Simulation summary

Crystal	Symmetry	Functional	VRH shear modulus G [GPa]	E_VRH [GPa]	VRH Poisson's ratio	Longitudinal acoustic velocity (polycrystalline average) [km/s]	Speed of sound (shear waves, polycrystal) [km/s]	Debye temperature (elastic) [K]
Mg2CdS2Te	Cmc2_1, #36	PET-OMat-S (machine-learned potential)	16.06	43.22	0.345	4.348	2.112	235.2